Computed values

With r2SCAN meta-GGA, we obtain for the B20 CoSi(001) / about 10 Å of melt-quenched TiN / B20 CoSi(001) junction (mean across 3 small structures, listed from the bottom, parallel close-packed rows) (remark: this method missed its lab check; a learned potential made the glass; the film is partly ordered) a rigid work of separation at the weakest rigid cut of 3.23 J/m^2 and a relaxed work of separation at the weakest rigid cut of 2.27 J/m^2.
Calculations on Si-terminated PtSi(011) slab (axes b < a < c) carrying adsorbed HI with rev-vdW-DF2 (remark: some starts fell apart, so it may be short-lived) yield a length of the I–H bond in the adsorbed state of 1.64 Å.
Calculations on NH3 adsorbed on Si-terminated HfSi(210) (axes b < c < a) with detailed balance with unit sticking on rev-vdW-DF2 (remark: this method missed its lab check on binding energies) yield a log10 of the rate constant for desorption in s⁻¹ at 200 °C of 2.2, a log10 of the rate constant for desorption in s⁻¹ at 300 °C of 4.4 and a log10 of the rate constant for desorption in s⁻¹ at 400 °C of 6.0.
With r2SCAN+rVV10, we obtain for a 4-atom Al cluster on Mo(110) (lowest flat-lying form) a minimum intra-cluster Al-Al bond length of 2.70 Å, a minimum distance to surface Mo atoms of 2.61 Å, a Bader charge transfer from the cluster to the support (positive when the cluster loses electrons) of 1.68 e, a sum of the Hirshfeld spin moments of the cluster atoms of 0.0 μB and a cluster/support interaction energy with the isolated cluster kept at its adsorbed geometry (positive for attraction) of 11.81 eV.
Calculations on the reaction Al(C2H5)Cl* → Al(C2H5)* + Cl* on Al/Rh-terminated RhAl(110) with rev-vdW-DF2 yield an Al-Cl bond length in the transition state (breaking bond) of 2.74 Å, an absolute value of the transition-state imaginary frequency, frozen slab of 73 1/cm, a q_Bader(ads) at the TS of 0.40 e and an E_ZPE(TS) − E_ZPE(IS) of -0.01 eV.
Calculations on a freestanding [100]-oriented nanowire, 1.09 nm in diameter, of NiSi (nickel monosilicide) (#62) (40 atoms/cell, cell formula Ni20Si20, 300 K, I ∥ wire axis) with RPBE on rescaled r2SCAN geometries (remark: not checked against measurements; partly reconstructed from the ideal cut) yield a ballistic conductance of 3.98 G₀, a Sharvin conductance per unit cross section GSh/A of 0.322 ×10¹⁵ S/m², an area-normalized ballistic conductance relative to bulk of 0.505 and a σ/σ_bulk (same constant τ) of 0.210.
With r2SCAN on r2SCAN+rVV10 geometries, we obtain for a C atom (in C8H12Pt; bonded to 2 H and Pt, and to Ru of the surface) of reacted Pt(MeCp)Me3 (split into C8H12Pt (on Al and Ru), CH3 (on Al and Ru) and H (on Ru)) on bare RuAl (110) substrate (surface coverage 1.00 nm⁻²) (remark: other products may be lower) a Bader charge on C in the ground state of -0.22 e, a final-state Bader charge of C, including the core-hole charge of -1.00 e and a gain in QTAIM electron population of the adsorbate due to the core hole (exaggerates the charge transfer) of 0.96.
Calculations on the reaction O-H* + HfCp(NMe2)3 → O-Hf(C5H5)(NMe2)2* + HNMe2 (HfCp(NMe2)3 = (cyclopentadienyl)tris(dimethylamido)hafnium) at a full inhibitor layer of methanesulfonic acid (bound by MeSO3H + OH* → CH3SO3* + H2O; 3.4 per nm²) on non-crystalline SiO2 with 4.1 surface OH groups per square nanometer (cell footprint 1.45 nm², gas pressure set to 10 Pa) with transition-state theory on r2SCAN+rVV10 (remark: not checked against measurements; a spectator ligand has slipped on or left its metal; from a constrained structure, not a true saddle; one patch of a glass that a learned potential made; the slab has a lower form; with estimated vibrations) yield a base-10 logarithm of the per-site net rate in s⁻¹ at 150 °C, assuming no competing reactions of -23.7, a base-10 logarithm of the per-site net rate in s⁻¹ at 250 °C, assuming no competing reactions of -20.1 and a base-10 logarithm of the per-site net rate in s⁻¹ at 350 °C, assuming no competing reactions of -17.7.
Calculations on the reaction Al(Me-amd)(CH3)* → Al(CH3)* + Me-amd* on Ru(10-15) (Me-amd: N,N'-dimethylacetamidinate) with r2SCAN+rVV10//rev-vdW-DF2 (remark: the same calculation in rev-vdW-DF2 missed its lab check; no saddle, as the path falls straight to the products) yield a barrier along the proposed path, relative to the adsorbed reactant of 0.08 eV.
Calculations on the gas-phase dissociation ZrF4(AsH3)⁺ (in loosely held pieces) → ZrF4 + AsH3⁺ with ωB97M-V//ωB97X-D3(BJ) (remark: not checked against measurements) yield a reaction energy for dissociation at 0 K of 0.45 eV.
Calculations on a Hf atom (bonded to 4 N, and to 2 O of the surface) of intact adsorbed Hf(NMe2)4 on pristine am-InGaZnO4 surface (surface coverage 0.86 nm⁻²) with r2SCAN on r2SCAN+rVV10 geometries (remark: one small patch, and a learned potential made the glass; partly dissociated, with a bond stretched by over 18%) yield a Bader charge on Hf in the ground state of 2.53 e, a final-state Bader charge of Hf, including the core-hole charge of 2.56 e and a gain in QTAIM electron population of the adsorbate due to the core hole (exaggerates the charge transfer) of 0.37.
Calculations on the gas-to-solid reaction forming one MoSi2(s) from MoBr4(g) and 4 SiH3CH3(g), with 2 SiBr2(g), 6 H2(g) and 4 CH3(g) as by-products with rev-vdW-DF2 (remark: this method missed its lab check, putting depositions too far uphill) yield an electronic reaction energy ΔEr of 7.43 eV, a reaction free energy ΔG(T = 200 °C, pi = 1 bar for each gas) of 2.56 eV, a reaction free energy ΔG(T = 300 °C, pi = 1 bar for each gas) of 1.70 eV and a reaction free energy ΔG(T = 400 °C, pi = 1 bar for each gas) of 0.82 eV.